wurtzite AlN (P63mc), C on N's site next to O on N's site, charge -1, spin 1/2, about Cs symmetry | r2SCAN on HSE06 geometries (remark: this charge is never the stable one) | net spin on all the Al atoms: 0.59 electrons | net spin on all the C atoms: 0.00 electrons | net spin on all the N atoms: 0.30 electrons | net spin on all the O atoms: 0.10 electrons
β-Si₃N₄ (0001) surface holding 6.0 F atoms and 6.0 NH species per nm², C atom (in C2H5; bonded to 2 H and C, and to Si of the surface) of reacted AlEt3 (split into C4H10AlF (with F from the slab, on F) and C2H5 (on Si)), coverage = 0.67/nm2 | HSE06 ΔSCF on r2SCAN+rVV10 geometries (remark: not checked against measurements; other products may be lower) | core-level C 1s binding-energy shift (relative to C bonded to 2 H, C and Al in gaseous AlEt3): 0.03 eV
Mo3Si (Pm-3n), Cd migration by the vacancy mechanism, on Mo's site, paired with a vacancy of Mo | PBEsol on r2SCAN geometries (remark: not checked against measurements; an upper bound; activation energies built on it missed their lab check) | migration barrier (along [010]): 3.59 eV | upper bound on the migration barrier (in all three dimensions): 3.88 eV | top of the highest hop in which the guest moves (above the lowest guest-vacancy pair): 2.06 eV
amorphous phase of In-Ga-Zn-O with 3:1:1 cation stoichiometry, O atom (neighbours Ga at 1.81 Å (which has 4 O), Zn at 1.99 Å (4 O), In at 2.17 Å (5 O); 2.47 Å from the defect) at an O vacancy (charge +2; the missing O was bonded to 2 In, 1 Ga and 1 Zn; nearest metals Zn at 2.3 Å, In at 2.5 Å, In at 2.7 Å, Ga at 2.9 Å and In at 3.1 Å), 1 eV line broadening, absolute energy scale set by the measured peak of ZnO | r2SCAN with a full core hole (remark: such values missed their lab check; a learned potential made the glass) | onset of the O K-edge absorption (where the cross-section reaches 0.25 Mb): 531.73 eV | centroid of the O K-edge absorption (over 528 to 548 eV): 538.62 eV | peak energy of the O K-edge absorption (1st of 4 peaks): 533.2 eV | peak energy of the O K-edge absorption (2nd of 4 peaks): 537.0 eV | peak energy of the O K-edge absorption (3rd of 4 peaks): 538.8 eV | peak energy of the O K-edge absorption (4th of 4 peaks): 546.4 eV
O monovacancy close to the am-SiO₂/beta-Ga₂O₃(2̄01) heterointerface, 5.1 Å into the amorphous SiO2 from interface 1, total charge +1, reaction: Si-H-Si → Si-Si + H on a nearby anion | HSE06 (remark: one path at one site in one model; the products have a lower arrangement; not checked against measurements) | reverse barrier: 1.71 eV | reaction energy (final less initial state): 0.67 eV
tetragonal (P4mm) BaTiO₃(001) sandwiched between short-circuited Pt(001) electrodes, 17 cation planes thick, ending in BaO, fcc Pt strained to fit the film, abrupt single-domain model, with Pb in place of all the outermost cations at its top interface, at the top electrode | r2SCAN+rVV10 (remark: this method missed its lab check; includes any change in the interface's bonding) | change in the electron barrier on polarization switching (pointing away from the electrode minus toward it): 0.23 eV | effective screening length: 0.029 Å
amorphous In-Ga-Zn oxide (In:Ga:Zn = 1:2:1), In atom (neighbours O at 2.09, 2.10, 2.11, 2.20 and 2.26 Å; nearest metal In at 3.24 Å; 5.76 Å from the defect) at an O vacancy holding one H (charge 0; as H on metal; the missing O was bonded to 2 Ga and 1 Zn; nearest metals Ga at 1.7 Å, Ga at 1.9 Å, Zn at 2.6 Å, Ga at 3.0 Å and Ga at 3.2 Å) | LAK on r2SCAN geometries (remark: not checked against measurements; a learned potential made the glass; it may ionize in a larger cell; the isotropic part lacks core polarization; this form is never the stable one in HSE06) | isotropic ¹¹⁵In hyperfine coupling: 158 MHz | principal ¹¹⁵In hyperfine value (smallest in size): 155 MHz | principal ¹¹⁵In hyperfine value (middle in size): 156 MHz | principal ¹¹⁵In hyperfine value (largest in size): 164 MHz
one Zr atom filling a single Ti vacancy 0.8 Å beneath the Si/Ti-terminated (210) facet of TiSi, b shortest, a longest axis (b < c < a) | RPBE on rescaled rev-vdW-DF2 geometries (remark: the same calculation in rev-vdW-DF2 missed its lab check on pure metals) | substitution energy (Zr taken from solid Zr, Ti returned to solid Ti): -0.21 eV | segregation energy (from the like site 5.1 Å deep, negative if this site is favored): -0.14 eV
amorphous Ga-Zn oxide (Ga:Zn = 1:2), O atom (bonded to 1 Ga and 3 Zn; 2.61 Å from the defect) at interstitial H (charge -1; as a hydroxyl; nearest metals Zn at 2.2 Å, Zn at 2.4 Å, Zn at 2.4 Å, Zn at 2.4 Å and Zn at 2.7 Å) | r²SCAN (remark: such values missed their lab check; a learned potential made the glass; metals trap two of the electrons, and in HSE06 such forms are almost never as stable as charge +1; includes a lasting rearrangement of the glass) | quadrupole coupling C_Q of ¹⁷O: 2.71 MHz | field-gradient asymmetry η: 0.80
Bi2Te3 (R-3m), cleavage on the (0001) plane, tetradymite structure, cut between atomic planes 2.97 Å apart, with Te outermost on both sides | r2SCAN+rVV10 | traction (at a rigid opening of 1.05 Å): 1.19 GPa | traction (at a rigid opening of 1.4 Å): 1.06 GPa | traction (at a rigid opening of 1.9 Å): 0.77 GPa | traction (at a rigid opening of 2.6 Å): 0.47 GPa | traction (at a rigid opening of 3.6 Å): 0.24 GPa
GaN(101̄0) with coadsorbed OH and H, one on each first-layer Ga and N atom, respectively, C atom (in C8H25HfN4; bonded to 3 H and N; one of 8 alike) of reacted Hf(NMe2)4 (split into C6H18HfN3 (on O) and C2H7N (with H from the slab, with no bond to the surface)), coverage = 1.01/nm2 | r2SCAN on r2SCAN+rVV10 geometries (remark: other products may be lower) | Bader charge of C (ground state): 0.38 e | Bader charge of C (with the core hole, counting its charge): -0.74 e | adsorbate's gain of Bader electrons with the core hole (which overstates the charge transfer): 0.13 | range of the initial-state C 1s shifts over the like atoms (highest less lowest): 0.88 eV
the gas-phase ligand exchange NbCp(CO)4 + AlCl3 → NbCl(CO)4 + AlCpCl2 | r2SCAN-D4 on a saddle from the learned potential OrbMol-v2 (remark: not checked against measurements; DFT didn't confirm this saddle) | transition-state electronic energy relative to the separated reactants (singlet path, step 2 of 2): 38.4 kJ/mol
non-crystalline Al₂O₃ confined between the (001) faces of two TiN electrodes, O atom (bonded to 3 Al at 1.77 to 1.88 Å; 2.4 Å from the defect's centre; 3.7 Å into the amorphous Al2O3 from the electrode's outer plane) at an O vacancy (2.2 Å into the amorphous Al2O3 from the electrode's outer plane) in a stack | r2SCAN ΔSCF (remark: atoms' shifts narrowly missed their lab check; one small model of the interface; the stack has a lower, rebuilt form; the shift's zero is unsure by a few tenths of an eV) | core-level O 1s binding-energy shift (relative to the mean line 3 to 5.5 Å from the metal in the amorphous Al2O3 without the defect): -0.05 eV
TiB2 (P6/mmm), Hf migration by the vacancy mechanism, on Ti's site, paired with a vacancy of Ti | RPBE on r2SCAN geometries (remark: not checked against measurements; activation energies built on it missed their lab check) | migration barrier (within the (001) plane): 6.34 eV | upper bound on the migration barrier (in all three dimensions): 10.42 eV | top of the highest hop in which the guest moves (above the lowest guest-vacancy pair): 6.34 eV
gas-phase dissociation Zr(tBu)(OMe)3⁺ → Zr(OMe)3⁺ + tBu | ωB97M-V//ωB97X-D3(BJ) (remark: not checked against measurements) | dissociation energy at 0 K: 1.65 eV
bare (111)-oriented copper surface, Si atom (in BrH2Si; bonded to 2 H and Br, and to 3 Cu of the surface) of reacted SiH2Br2 (split into BrH2Si (on Cu) and Br (on Cu)), coverage = 1.14/nm2 | PBEsol ΔSCF on r2SCAN+rVV10 geometries (remark: its lab check passed, but had no case like this; other products may be lower) | core-level Si 2p3/2 binding energy (from the Fermi level, calibrated to one measured line): 100.28 eV
ligand-exchange pathway from TaH₃(CH₃O)₂ + AlH₃ to TaH₄(CH₃O) + AlH₂(CH₃O) in the gas phase | ωB97X-D3(BJ) | reaction entropy at 298 K and 1 bar: 21.8 J/(mol K) | zero-point contribution to the reaction enthalpy: 3.1 kJ/mol
a-In-Zn-O (cation ratio In:Zn = 1:2), Zn atom (bonded to 4 O; 3.69 Å from the defect) at interstitial H (charge -1; as a hydroxyl; nearest metals Zn at 2.2 Å, Zn at 2.5 Å, Zn at 2.6 Å, In at 2.8 Å and In at 2.9 Å) | LAK on r2SCAN geometries (remark: such values missed their lab check; a learned potential made the glass; it may ionize in a larger cell; metals trap two of the electrons, and in HSE06 such forms are almost never as stable as charge +1) | quadrupole coupling C_Q of ⁶⁷Zn: 19.5 MHz
a-In-Zn-O (cation ratio In:Zn = 5:1), O atom (bonded to 4 In; 3.16 Å from the defect) at an O vacancy holding one H (charge -1; as H on metal; the missing O was bonded to 3 In; nearest metals In at 1.7 Å, In at 2.0 Å, In at 2.3 Å, In at 2.9 Å and Zn at 3.4 Å) | r²SCAN (remark: such values missed their lab check; a learned potential made the glass; the structure isn't a minimum in HSE06; it may ionize in a larger cell; metals trap two of the electrons, and in HSE06 such forms are almost never as stable as charge +1) | quadrupole coupling C_Q of ¹⁷O: -2.93 MHz | field-gradient asymmetry η: 0.74
gaseous Al(CH3)Br2, p = 10 Pa, p(N₂) = 100 Pa | unimolecular rate theory on PBE0-D3(BJ) (remark: the same calculation in ωB97M-V missed its lab check on main-group rates) | log10 of an upper bound on the total one-step unimolecular decomposition rate in s⁻¹ (100 °C): -28.4
W(CO)₆ on Ge(100)-(2×1) with each dimer atom capped by a single H, adsorbed as the whole molecule, 0.78 per square nanometre | r2SCAN+rVV10 | shortest nonbonded distance from adsorbate W to surface H: 3.50 Å
a-Ga-Zn-O (cation ratio Ga:Zn = 5:1), O atom (bonded to 3 Ga; 3.19 Å from the defect) at interstitial H (charge +1; as a hydroxyl; nearest metals Ga at 2.3 Å, Ga at 2.4 Å, Ga at 2.6 Å, Zn at 2.6 Å and Ga at 3.1 Å) | r²SCAN (remark: such values missed their lab check; a learned potential made the glass) | quadrupole coupling C_Q of ¹⁷O: 6.70 MHz | field-gradient asymmetry η: 0.42
Hf₀.₇₅Zr₀.₂₅O₂:Mg (Pca2₁, 3.12% cation-site substitution, 1.56% of O sites vacant for charge balance), mechanically free, single SQS configuration Hf₂₃Zr₈MgO₆₃, uniform polarization flip, spacer layers turn polar and polar layers turn into spacers | GGA-PBEsol (remark: not checked against measurements) | energy of the reversed state relative to the start, with the dopants left in place: 19.5 meV per formula unit | spontaneous polarization (half the charge switched along c): 50.8 μC/cm²
HfO₂ (polar orthorhombic, No. 29) doped with Ba and Nb on 6.25% and 12.5% of the cation sites respectively, σ = 0, Hf₂₆Nb₄Ba₂O₆₄ SQS (one configuration), homogeneous P reversal through P4_2/nmc | HSE06 on r2SCAN+rVV10 geometries | calculated band gap (at the transition state): 4.15 eV
fluorinated bixbyite In₂O₃(111) surface (3.4 bridging F/nm²), F atom (in C5HF6O2; bonded to C; one of 6 alike) of reacted hexafluoroacetylacetone (enol) (split into C5HF6O2 (on In) and H (on O)), coverage = 0.56/nm2 | HSE06 ΔSCF on r2SCAN+rVV10 geometries (remark: not checked against measurements; other products may be lower) | core-level F 1s binding-energy shift (relative to F bonded to C in gaseous Hhfac, a mean over 6 such atoms): -0.90 eV
a-SiO₂ (4.1 OH/nm²), etch step (*O)Si(OH)3 + H2O(g) + H2O(g) → *OH + H2O(g) + Si(OH)4(g) (H2O breaking the last Si-O back bond, with a second H2O as the proton's relay; once the site has reacted with 2 H2O), reacting Si initially has O nearest neighbors at 1.62, 1.63, 1.63 and 1.63 Å and loses its bond to the one at 1.63 Å, 1.45 nm² cell | RPBE//r2SCAN+rVV10 (remark: r2SCAN+rVV10 missed its lab check on barriers; one patch of a glass that a learned potential made; one site of one small amorphous model; the saddle may be that of another motion; the surface is metastable, as it has a lower form) | activation barrier (from the adsorbed state): 2.18 eV | transition-state energy (relative to the separated reactants): 1.45 eV | reverse barrier (from the adsorbed products): 1.94 eV | overall barrier (largest rise from any state to a later one, desorption included): 2.18 eV
In diffusion along the (11-22)[1-100] symmetric tilt grain boundary in hcp Ru | RPBE (remark: the same calculation in r2SCAN missed its lab check) | activation energy including any defect formation (along [1-100]): 3.81 eV | activation energy including any defect formation (along [11-2-3]): 3.41 eV | activation energy in the easiest direction minus the bulk's: -1.03 eV | activation energy in the easiest direction minus the bulk's, plus the segregation energy: -1.59 eV
bare Mo(110), gain peak (mostly the symmetric C-H stretch of CH3 bonded to C) in the infrared difference spectrum (after less before, reacting groups only, field normal to the surface, 20 cm-1 line width) of the step SiH3(NiPr2) → SiH3* + NiPr2*, 1.1 nm² cell | r2SCAN+rVV10 (remark: not checked against measurements; the product may have lower forms) | infrared intensity gained (per cell, as that of one line of the same height): 9.5 km/mol
the gas-phase abstraction W(CH3)6 + O → W(CH2)(CH3)5 + OH | ωB97M-V//ωB97X-D3(BJ) (remark: this method missed its lab check on transition metals' reaction enthalpies; a species has a lower, rearranged form) | reaction enthalpy at 298 K: -24.4 kJ/mol | Gibbs energy of reaction at 100 °C and 1 bar: -41.8 kJ/mol | Gibbs energy of reaction at 200 °C and 1 bar: -46.3 kJ/mol | Gibbs energy of reaction at 300 °C and 1 bar: -50.8 kJ/mol | Gibbs energy of reaction at 400 °C and 1 bar: -55.3 kJ/mol
AlInP₂ (P4̄m2), Sn-for-Al substitution, chemical potentials referenced to the elemental phases | HSE06 (remark: a lower state may be missing; not checked against measurements) | formation energy with Fermi level in mid gap: 1.55 eV | most stable charge with Fermi level in mid gap: 1 e | formation energy with Fermi level at valence band top (charge +1): 0.41 eV | formation energy with Fermi level at valence band top (charge 0): 2.49 eV | formation energy with Fermi level at valence band top (charge -1): 4.70 eV
product complex of the gas-phase ligand exchange MoO2I2 + Al(N(CH3)2)3 → MoO2(N(CH3)2)I + Al(N(CH3)2)2I, singlet state | ωB97X-D3(BJ) | entropy at 298 K and 1 bar relative to the separated reactants: -203.0 J/(mol K) | Mo-N distance (additional bond between the two reactants): 2.22 Å | Mo-N Mayer bond order (additional bond between the two reactants): 0.57 | O-Al distance (additional bond between the two reactants): 1.80 Å | O-Al Mayer bond order (additional bond between the two reactants): 0.78 | total Hirshfeld charge on the first reactant's atoms: -0.19 e
a single N adatom on monolayer WS2 | HSE06+D3(BJ)//r2SCAN+rVV10 (remark: not checked against measurements; the adatom is metastable, as it's lower once it enters or rearranges the surface) | adsorption energy from the free atom (negative if bound): -0.901 eV